{"formula": "C2Si3", "sg": "Imm2, no. 44", "xc": "r2SCAN", "volume [Å³/atom]": 11.9}
{"formula": "ordered Hf0.5Zr1.5MoN3", "sg": "P-3m1, no. 164", "case": "+0.5% biaxial strain in the (11-20) plane", "xc": "PET-MAD-S 1.6 (machine-learned potential)", "volume [Å³/atom]": 11.7}
{"formula": "Si3C", "sg": "Pmn21, no. 31", "xc": "PBEsol", "volume [Å³/atom]": 14.7}
{"formula": "TiTaO4", "sg": "Cmmm, no. 65", "xc": "SevenNet-0 (machine-learned potential)", "volume [Å³/atom]": 11.5}